gaseous Ti(O)H2⁻, doublet, anion of: dihydridooxotitanium
functional: ωB97X-D3(BJ)
harmonic wavenumber (mode 1 of 6 in ascending order): 286 cm-1
harmonic wavenumber (mode 2 of 6 in ascending order): 461 cm-1
harmonic wavenumber (mode 3 of 6 in ascending order): 560 cm-1
harmonic wavenumber (mode 4 of 6 in ascending order): 999 cm-1
harmonic wavenumber (mode 5 of 6 in ascending order): 1332 cm-1
harmonic wavenumber (mode 6 of 6 in ascending order): 1333 cm-1

tetragonal tungsten silicide (WSi2) (space group I4/mmm, No. 139), randomly distributed O interstitials, 5.8 per 100 lattice sites, atoms at rest, averaged over directions
functional: LDA + Kubo-Greenwood on PBEsol geometries
remark: not checked against measurements; over 15% unsure, as the sampled cells differ; the extrapolation to zero broadening is over 20% unsure; the cells have too few levels near the Fermi level for a sure extrapolation; the host has few or slow carriers, so it may be off severalfold
residual resistivity: 248 μΩ cm
residual resistivity per defect concentration: 43 μΩ cm per % of sites